Calculated properties

DFT (r2SCAN) gives AlMnFe2 in P4/mmm, tetragonal a density of 6.37 g/cm³, an energy above competing phases of 37 meV/atom, a cohesive energy of 4.19 eV/atom and a states at Fermi level of 0.59 per eV per atom.

DFT (r2SCAN) gives NiLa2N2 in I4/mmm, tetragonal a density of 7.11 g/cm³, an energy above competing phases of -27 meV/atom, a cohesive energy of 5.67 eV/atom and a states at Fermi level of 0.18 per eV per atom.

r²SCAN+rVV10 predicts that CoTa2S6 in C2/m has a density of 6.05 g/cm³, an energy above competing phases of 3 meV/atom, a cohesive energy of 5.43 eV/atom and a states at Fermi level of 0.17 per eV per atom.

r²SCAN+U predicts that CrAl2Cu3O6 in C2/m, monoclinic has a density of 5.30 g/cm³ and an energy above competing phases of 6 meV/atom.

r²SCAN+rVV10 gives SmCs3Sb2 in P-43m, cubic a density of 3.99 g/cm³ and an energy above competing phases of 286 meV/atom.

DFT (r2SCAN) gives AlMgGeN3 in R3m, rhombohedral a density of 4.04 g/cm³, an energy above competing phases of 199 meV/atom and a cohesive energy of 4.76 eV/atom.

DFT (r2SCAN) gives HfGa2O5 in C2/c, monoclinic a density of 7.73 g/cm³, an energy above competing phases of 78 meV/atom and a cohesive energy of 5.93 eV/atom.

DFT (r2SCAN) predicts that Pd3Ni2 in P4/nmm, tetragonal has a density of 10.95 g/cm³, an energy above competing phases of 47 meV/atom, a cohesive energy of 4.29 eV/atom and a states at Fermi level of 1.21 per eV per atom.

DFT (r2SCAN) predicts that Sc8O7 in P2/c, monoclinic has a density of 4.37 g/cm³, a cohesive energy of 6.41 eV/atom and a states at Fermi level of 0.354 per eV per atom.

r²SCAN+rVV10 predicts that NbLuO3 in Pbcm, orthorhombic has a density of 8.69 g/cm³, an energy above competing phases of -50 meV/atom and a cohesive energy of 7.33 eV/atom.

r²SCAN+rVV10 predicts that VMn2Te5 in P-6m2, hexagonal has a density of 6.32 g/cm³, an energy above competing phases of 112 meV/atom, a cohesive energy of 3.44 eV/atom and a states at Fermi level of 0.44 per eV per atom.

DFT (r2SCAN) gives Mo3CrC3 in Amm2 a density of 8.40 g/cm³, an energy above competing phases of 36 meV/atom, a cohesive energy of 6.27 eV/atom and a states at Fermi level of 0.24 per eV per atom.

r²SCAN+rVV10 predicts that Hf3S5 in I41/a, tetragonal has a density of 7.05 g/cm³, an energy above competing phases of 11 meV/atom, a cohesive energy of 6.22 eV/atom and a states at Fermi level of 0.39 per eV per atom.

r²SCAN+rVV10 gives Ag2VAs2 in C2/m, monoclinic a density of 8.43 g/cm³, an energy above competing phases of 34 meV/atom, a cohesive energy of 3.72 eV/atom and a states at Fermi level of 0.19 per eV per atom.

r²SCAN+rVV10 predicts that Hf3P4 in Pnma, orthorhombic has a density of 8.77 g/cm³, an energy above competing phases of 215 meV/atom, a cohesive energy of 5.96 eV/atom and a states at Fermi level of 0.44 per eV per atom.

DFT (r2SCAN) predicts that Mo5N4 in Pmmn, orthorhombic has a density of 9.20 g/cm³, an energy above competing phases of 29 meV/atom, a cohesive energy of 5.71 eV/atom and a states at Fermi level of 0.37 per eV per atom.

DFT (r2SCAN) predicts that In2AgY2 in Pmc21, orthorhombic has a density of 6.76 g/cm³, an energy above competing phases of 47 meV/atom, a cohesive energy of 3.69 eV/atom and a states at Fermi level of 0.55 per eV per atom.

DFT (r2SCAN) gives Ga2Mg3O6 in Pmma, orthorhombic a density of 4.71 g/cm³ and a cohesive energy of 5.10 eV/atom.

DFT (r2SCAN) predicts that Mn5B3 in I4/mcm, tetragonal has a density of 7.00 g/cm³, an energy above competing phases of 42 meV/atom, a cohesive energy of 4.65 eV/atom and a states at Fermi level of 0.39 per eV per atom.

DFT (r2SCAN) predicts that IrInO in P1, triclinic has a density of 11.90 g/cm³, an energy above competing phases of 77 meV/atom, a cohesive energy of 5.12 eV/atom and a states at Fermi level of 0.30 per eV per atom.

r²SCAN+rVV10 predicts that CdTe in P6422, hexagonal has a density of 6.47 g/cm³ and a cohesive energy of 2.36 eV/atom. Experiment gives CdTe (F-43m) a density of 6 g/cm³ (300 K) and a cohesive energy of 96 kcal/mol (four-coordinate structure).

r²SCAN+U+rVV10 gives CuFeO3H2F in P21/m, monoclinic a density of 4.19 g/cm³ and an energy above competing phases of 61 meV/atom.

DFT (r2SCAN) predicts that ZrPtAg2O5 in C2/m, monoclinic has a density of 8.17 g/cm³, an energy above competing phases of 79 meV/atom and a cohesive energy of 4.91 eV/atom.

DFT (r2SCAN) gives Er2MoO5 in P42/m a density of 8.20 g/cm³ and an energy above competing phases of 60 meV/atom.